Computed values

compound, system, theory, remark, vibrational frequency in the harmonic approximation [cm^-1]
α-cristobalite SiO2(101) with 4.9 single silanols per nm², "loss peak (mostly the O-H stretch of weakly hydrogen-bonded OH bonded to Si) in the infrared difference spectrum (after less before, reacting groups only, field normal to the surface, 20 cm-1 line width) of the step O-SiMe3* + MoO2Cl2 → O-MoO2Cl* + SiMe3Cl (earlier: SiMe3(NMe2) binds at O-H and loses NMe2 as HNMe2), 1.6 nm² cell", r2SCAN+rVV10, such values missed their lab check in r2SCAN+rVV10; the product may have lower forms, 3696